First-principles data

A (110)-cut slab of ScRbCs2F6 (~13 Å thick, indexed on the ordered crystal's axes, outermost F replaced by Cl) was studied in r2SCAN meta-GGA, where its valence band maximum below the vacuum level equals 6.07 eV.

A 2D slab of AsSeCl (P6_3mc, hexagonal) (1-layer) was studied in HISS (remark: doubtful), where its valence band maximum below the vacuum level equals 7.72 eV.